{"compound": "monoclinic SnGeSb₄Te₈", "space_group": "Cm", "system": "uniaxial [001] strain of -2%", "method": "PBE", "longest Sn–neighbour distance in the first coordination sphere [Å]": 3.537, "mean lateral strain ε_lat [%]": 0.230}
{"compound": "orthorhombic SnGeSi₄", "space_group": "Imm2", "method": "PBEsol", "longest Sn–neighbour distance in the first coordination sphere [Å]": 2.550}
{"compound": "PbCdSnTe3", "space_group": "Cm", "system": "+4.5% uniaxial strain along [100]", "method": "PBEsol", "longest Sn–neighbour distance in the first coordination sphere [Å]": 3.373, "mean lateral strain ε_lat [%]": -0.767}
{"compound": "SnGe6Si", "space_group": "Cm", "system": "-3% biaxial strain in the (001) plane", "method": "PBEsol", "longest Sn–neighbour distance in the first coordination sphere [Å]": 2.577, "out-of-plane strain normal to (001) [%]": 2.106}